{"compound": "Ru", "space_group": "P63/mmc", "system": "Ti_Ru–S_Ru defect pair, 96-site supercell", "method": "RPBE on rescaled r2SCAN geometries", "remark": "the same calculation in r2SCAN missed its lab check on indium's pairs in Cu and Ag", "binding energy Eb in the most energetically favorable arrangement identified (positive values indicate attraction) [eV]": 0.313}
{"compound": "Mo", "space_group": "Im-3m", "system": "Ti_Mo–Cl_Mo defect pair, 108-site supercell, 2.40 Å apart, on lattice sites 2.73 Å apart, sharing 1 host neighbour", "method": "r2SCAN meta-GGA", "remark": "this method missed its lab check on indium's pairs in Cu and Ag", "binding energy of the complex (positive if association is favoured) [eV]": 0.161}